ScHf₃Si₄ in Pm, No. 6 by DFT (r2SCAN) => shear modulus 89 GPa, Young's modulus 222 GPa
Cu₂HgIn₂S₅ in C2, No. 5 by DFT (r2SCAN) => volume 22 Å³ per atom
Ag₂MgGeO₄ in Pc, No. 7 by DFT (r2SCAN) => bulk modulus 97 GPa
Y₂ZrO₅ in C2/c, No. 15 by DFT (r2SCAN) => net magnetic moment 0.0 μB per atom
Sc₃Te₃Se in I4₁32, No. 214 by DFT (r2SCAN) => net magnetic moment 0.0 μB per atom
NaAl₆Sb₇Te₈Cl₂₄(010) surface in P1, No. 1 by r²SCAN+rVV10 (remark: may be polar) => surface energy 0.2 J/m²
MnTi₃Se₆ in R-3, No. 148, start: HSE06 by G0W0@HSE06 => band gap by G0W0 from HSE06 0.00 eV
La₄Co(213) surface in I4₁/amd, No. 141, nonmagnetic calculation by r²SCAN+rVV10 => surface energy 0.9 J/m²